First-principles data

formula, space group, case, functional, result
K4 Se1 Te1, "P4/mmm, tetragonal", -, HSE06, frequency of the lowest Γ-point optical mode (negative values denote imaginary frequencies) 66.79 1/cm
Al5 As4 N1, "Imm2, orthorhombic", with the lattice vectors of Ga₅NAs₄, PBEsol, frequency of the lowest Γ-point optical mode (negative values denote imaginary frequencies) 74.11 1/cm
In3GaSe3S, R3m, at 3 GPa, HSE06+D3(BJ), frequency of the lowest Γ-point optical mode (negative values denote imaginary frequencies) 30.71 1/cm
SnPbGe3Si3, Pm, -, r²SCAN, frequency of the lowest Γ-point optical mode (negative values denote imaginary frequencies) 42.78 1/cm
Ge1 La4 O14 Si3, "Pm, monoclinic", -, r²SCAN, "frequency of the lowest Γ-point optical mode (negative values denote imaginary frequencies) 59.24 1/cm; orientationally averaged electronic relative permittivity ε_r,∞ 3.197; zero-frequency electronic refractive index (directional average) 1.788"
PbFCl-type BaFCl, -, shear strain of +3.6% between the [001] and [110] directions, HSE12s, frequency of the lowest Γ-point optical mode (negative values denote imaginary frequencies) 81.60 1/cm
Lu2Pd2Ge, Immm, -, PBEsol, frequency of the lowest Γ-point optical mode (negative values denote imaginary frequencies) 70.62 1/cm
Cd1 Mg5 S2 Se2 Te2, "P1, triclinic", -, HSE06, frequency of the lowest Γ-point optical mode (negative values denote imaginary frequencies) 48.75 1/cm